amorphous InGaZnO4 of low density (5.24 g/cm³), O atom (bonded to 1 In and 2 Ga; 2.85 Å from the defect) at interstitial H (charge -1; as H on metal; nearest metals Ga at 1.6 Å, Zn at 2.4 Å, Zn at 2.4 Å, Zn at 2.8 Å and In at 3.0 Å) / HSE06 on r2SCAN geometries (remark: such values missed their lab check; a learned potential made the glass; usually not the lowest form at this charge) / quadrupole coupling C_Q of ¹⁷O: 4.42 MHz